First-principles data

| formula | case | theory | remark | result |
|---|---|---|---|---|
| C diffusion along the coincidence interface of Rh(111) with Ta-terminated WC-type TaN(0001) | matched at 16:13 surface cells, rotated by 13.9°, TaN strained by 1.5% and 1.5% | r2SCAN | this method missed its lab check; an idealized interface | activation energy for migration of interstitial C along [1̄01] 2.12 eV; activation energy for migration of interstitial C along [12̄1] 2.12 eV |
| C diffusion along the coincidence interface between Ru (0001) and the Ti-terminated (111) face of TiN | periodic interface cell with 16:13 surface cells, 13.9° between the lattices, TiN strain 0.3% × 0.3% | r2SCAN | this method missed its lab check; an idealized interface | activation energy for migration of interstitial C along [21̄1̄0] 2.56 eV; activation energy for migration of interstitial C along [011̄0] 2.56 eV |
| C solute diffusion along the fcc-Au Σ7 (321)/[1̄11] symmetric tilt GB | - | r2SCAN | this method missed its lab check | activation energy for migration of interstitial C along [1̄11] 0.67 eV; activation energy for migration of interstitial C along [14̄5] 0.68 eV |
| C diffusion along the coincidence interface of Mo(110) with bcc Ta(110) | matched at 9:8 surface cells, rotated by 19.5°, Ta strained by 1.1% and 1.1% | RPBE | the same calculation in r2SCAN missed its lab check; an idealized interface; metastable, as the host can rebuild around the defect; the defect probably lies lower away from the interface; an atom of the conductor has entered the other material | activation energy for migration of interstitial C along [1̄11] 1.30 eV; activation energy for migration of interstitial C along [11̄2] 1.30 eV |